Simulation summary

Calculations on the magnesium iron arsenide MgFeAs (P4/nmm) with r2SCAN yield a R(450 nm) of 39 %, a R(550 nm) of 44 %, a R(633 nm) of 45 % and a R(650 nm) of 45 %.

With r2SCAN, we obtain for the Ag-Ga-Sn compound AgGaSn2 (P4/mmm) a K0 of 58 GPa.